Computed values

At the ωB97M(2)//PBE0-D3(BJ) level, the gas-phase reaction IrCp(CO)(SMe2) → IrCp(CO) + Me2S (remark: not checked against measurements; a ground state's spin is unsure) shows an enthalpy of bond dissociation at 298 K of 229.4 kJ mol⁻¹. At the harmonic transition-state theory on r²SCAN+rVV10//rev-vdW-DF2 level, the reaction CH2C* → CH2* + C* on Ni-terminated δ-Ni2Si(100) (axes b < a < c) (remark: the same calculation in rev-vdW-DF2 missed its lab check on barriers) shows a log10(k$_1$/s⁻¹), forward step, T = 200 °C of -4.0, a log10(k$_1$/s⁻¹), forward step, T = 300 °C of -1.1, a log10(k$_1$/s⁻¹), forward step, T = 400 °C of 1.0 and a 300 °C reverse rate constant per site at unit coverages, log10(k/s⁻¹) of 8.1. According to rev-vdW-DF2, the dissociation of adsorbed SiH$_2$CH$_2$CHCH$_2$ into adsorbed SiHCH$_2$CHCH$_2$ and H on the Co/Si-terminated CoSi$_2$(110) surface (remark: this method missed its lab check) has an activation energy (E$_a$) relative to the adsorbed reactant state of 0.30 eV. At the r²SCAN+rVV10 level, a vacant oxygen site near the boundary between amorphous Al$_2$O$_3$ and the (-201) face of β-phase Ga$_2$O$_3$ (1.1 Å into the amorphous Al2O3 from interface 1, total charge 0, reaction: the O vacancy + H2 → 2 H on its cations) (remark: one path at one site in one model; not checked against measurements) shows a ΔE‡ (forward) of 0.39 eV, an E$_{TS}$ − E$_{FS}$ of 2.59 eV and a reaction energy (negative = exothermic) of -2.20 eV. According to HSE06 on r²SCAN geometries, an O atom (bonded to 2 In and 1 Ga; 3.60 Å from the defect) at an O vacancy holding one H (charge -1; as H on metal; the missing O was bonded to 3 In; nearest metals In at 2.0 Å, In at 2.6 Å, In at 2.9 Å, Zn at 3.1 Å and In at 3.6 Å) in low-density a-InGaZnO$_4$ (ρ = 4.75 g/cm³) (remark: such values missed their lab check; a learned potential made the glass; metals trap two of the electrons, and in HSE06 such forms are almost never as stable as charge +1) has a ¹⁷O quadrupolar coupling constant C_Q of 4.68 MHz. According to ωB97M-V without VV10//ωB97X-D3(BJ), gaseous BCl2(OEt) (name: dichloro(ethoxy)borane) (remark: not checked against measurements) has a rotationally averaged electronic polarisability in the static limit of 10.5 Å3. According to r²SCAN+rVV10, the clean ZrN(100) surface with an adsorbed Co_2 cluster (energetically preferred flat adsorption geometry) has a minimum intra-cluster Co-Co bond length of 2.24 Å, a closest contact with a surface N atom of 1.86 Å, a Q$_{Bader}$ of the cluster of -0.55 e, a μ$_{spin}$(cluster), Hirshfeld of 3.2 μ_B and a cluster adhesion energy referenced to the unrelaxed gas-phase cluster in its supported shape (positive means bound) of 4.70 eV. At the HSE06 on r²SCAN geometries level, a Zn atom (neighbours O at 1.89, 1.89 and 1.98 Å; nearest metal Zn at 2.65 Å; 4.63 Å from the defect) at an O vacancy holding one H (charge 0; as H on metal; the missing O was bonded to 1 In, 1 Ga and 2 Zn; nearest metals Zn at 1.9 Å, Ga at 2.0 Å, In at 2.1 Å, Zn at 2.3 Å and Zn at 3.4 Å) in amorphous indium gallium zinc oxide with an atomic ratio of In:Ga:Zn = 1:1:2 (remark: not checked against measurements; a learned potential made the glass; it may ionize in a larger cell; the isotropic part lacks core polarization; this form is never the stable one in HSE06) shows a Fermi contact term a$_{iso}$ for ⁶⁷Zn of 79.1 MHz, a smallest-magnitude principal component of the zinc-67 hyperfine interaction of 71.9 MHz, a ⁶⁷Zn HFC tensor principal value of intermediate magnitude of 72.9 MHz and a principal value of A(⁶⁷Zn) with the largest magnitude of 92.5 MHz. According to HSE06 (partly with r²SCAN force constants) + T-matrix and Boltzmann transport, an As interstitial in carbon (C) [#227] (charge state +1, 2 unpaired electrons, free-carrier scattering neglected, defect concentration 1 × 10²⁰ cm⁻³) (remark: the same calculation in r2SCAN missed its lab check on dopants that give free carriers; leaves out scattering by the defect's spin or reorientation; from a small supercell, whose images affect the defect strongly) has a lattice thermal conductivity κ$_L$ at room temperature with the defect modeled as a massless force-constant perturbation of 544 W/mK. At the r²SCAN+rVV10//rev-vdW-DF2 level, the reaction Al(CH3CH(CH2)CH3)(N(CH3)2)* → Al(N(CH3)2)* + CH3CH(CH2)CH3* on Al-terminated Al3Ta(110) (remark: the same calculation in rev-vdW-DF2 missed its lab check) shows an activation energy (E$_a$) relative to the adsorbed reactant state of 1.14 eV. At the DLPNO-CCSD(T)/CBS//B3LYP-D4 plus ωB97M-V/SMD solvation level, the scission of the Si-N bond of Si(NH$_2$)F$_2$-NH$_2$ (a Si3N4 model cluster) by OH⁻ in aqueous solution (3 added explicit waters, c(etchant) = 1 mol/L, along the associative path) (remark: this method missed its lab check) shows a Gibbs free energy of the product complex relative to the separated reactants at 25 °C of -78.0 kJ mol⁻¹. According to r²SCAN+rVV10, bis(ethylcyclopentadienyl)ruthenium adsorbed on a full inhibitor layer of butanethiol (bound by BuSH → C4H9* + S* + ½ H2; 2.7 per nm²) on bare W(110) surface (cell footprint 1.48 nm²) has a minimum interatomic distance between C of the adsorbed molecule and H of the inhibitor layer of 2.54 Å, a precursor Ru height relative to the top of the undisturbed layer (highest heavy atom) of 1.9 Å and a Bader charge of the adsorbate of 0.01 e. At the hybrid DFT (HSE06) level, polar o-Hf$_{0.25}$Zr$_{0.75}$O$_2$ with 3.12% of the cations replaced by Ca and 1.56% of the O sites left vacant as compensation (fully relaxed, single Zr$_{24}$Hf$_7$CaO$_{63}$ SQS) (remark: not checked against measurements) shows an a lattice parameter of 5.265 Å, a b lattice parameter of 5.056 Å and a c-axis lattice constant of 5.097 Å. At the HSE06+D3(BJ)//r²SCAN+rVV10 level, a 2-atom Co nanocluster on a single-layer 1T-HfS$_2$ nanosheet (lowest-energy geometry found, no chemical reaction with the support) (remark: the same calculation in r2SCAN+rVV10 missed its lab check; rests on an intact structure that is metastable against reacting with the surface) shows a per-atom dissociation energy of the supported cluster into isolated adatoms of -0.22 eV, a reaction energy for cluster(N) → cluster(N−1) + isolated adatom, all adsorbed of -0.44 eV and an E$_{bind}$ per atom, free-atom reference (positive = stable) of 2.37 eV. At the BEEF-vdW on rev-vdW-DF2 geometries level, an ordered monolayer of the alkyne C8H6 (R-C≡CH → RCC* + ½ H2, R = phenyl) on pristine Cu(111) (5.21 molecules/nm², 2 per cell) (remark: this kind of calculation missed its lab check; such changes were mostly too negative) shows a work function difference (coated minus uncoated) of -1.69 eV. At the r²SCAN-D4//ωB97X-D3(BJ) level, the gas-phase dissociative ionization e⁻ + SiH2(PMe3) → SiH2 + PMe3⁺ + 2 e⁻ (remark: not checked against measurements) shows a thermodynamic energy threshold E$_{thr}$ at 0 K of 9.44 eV.